Simulation summary

CaPbBi₂As₂O₁₂ in C2 was studied in MACE-MPA-0 (machine-learned potential), where its transverse acoustic velocity vT in polycrystalline form equals 2.445 km s⁻¹ and its θD^el equals 335.9 K.
Within OFR2, Ti3Ta3Ge4 in Amm2 (remark: doubtful: it includes the strain energy of another functional's geometry) is found to have an E_form of -0.56 eV atom⁻¹.
Within r2SCAN, neutral antisite P on the Te sublattice in UPTe in I4/mmm (30-atom cell, from the pure elements) (remark: doubtful: it includes the strain energy of another functional's geometry) is found to have a defect formation enthalpy ΔHf of -0.02 eV.
Within HSE06, substitutional As on the S site (site 1 of 2) in AuAgS₄ in P2/c (1 in 16) (remark: doubtful: it includes the strain energy of another functional's geometry) is found to have a ΔE_sub of 0.71 eV.
Within r2SCAN, a neutral In vacancy in YPd9In2 in P4/mmm (24-atom cell) is found to have a D(E) averaged from about 0.4 eV below to about 0.4 eV above EF of 0.783 states/eV per atom.
Pt₂CoPdNi₁₂ in Fmm2 was studied in PBEsol, where its volume equals 11.3 Å^3/atom.
Within r2SCAN+SOC, La3CSb in Pm-3m is found to have a D(E) averaged from about 0.4 eV below to about 0.4 eV above EF of 0.679 states/eV per atom.
Substitutional Br on the S site (5-fold site) in CsLiMgS₂ in C2/m (1 in 12) was studied in PBEsol, where its calculated largest energy gap near the Fermi level equals 3.059 eV and its calculated energy gap between occupied and unoccupied states equals 0.000 eV.
Sc₁₀Sb₃As₅Se₂ in Pm was studied in HSE06, where its volume equals 21.8 Å^3/atom.
Within PET-MAD-S 1.6+D3(BJ) (machine-learned potential), the Cd₂ZnSeTe₂ (010) surface in Cmc2₁ (7.6 Å film) is found to have a specific surface energy of 0.39 J/m^2.
the Ti₅CrRh₄ (110) surface in P4/mmm (4.2 Å film) was studied in MACE-MPA-0 (machine-learned potential), where its specific surface energy equals 1.85 J/m^2.
Within LDA, the (110) surface of Bi2Ti2O7 in C2/m (16.7 Å film) is found to have a calculated energy band gap of 2.49 eV. In the lab, bulk Bi2Ti2O7 (pyrochlore, Fd-3m) shows a band gap of 2.8 eV (approximate).
The (001) surface of Ti5Ir6Zn in Immm (6.2 Å film) was studied in LDA, where its WF equals 4.46 eV.
Within PET-OMat-S (machine-learned potential), CrIr₅ in Amm2 is found to have a GH of 155.3 GPa, a Hill-averaged Young's modulus of 403.0 GPa, a Poisson's ratio (Hill) of 0.297, an isotropic aggregate VP of 5.194 km s⁻¹, a transverse acoustic velocity vT in polycrystalline form of 2.791 km s⁻¹ and a θD^el of 384.4 K.
Within PBEsol, a substitutional Mo impurity in fcc Ir (1 in 27) is found to have a ΔE_sub of -1.56 eV.
CaMgYZn in F4̄3m was studied in HSE06, where its D(E) averaged from about 0.2 eV below to about 0.2 eV above EF equals 0.524 states/eV per atom and its Fermi velocity averaged over the Fermi surface equals 6.142 10⁵ m/s.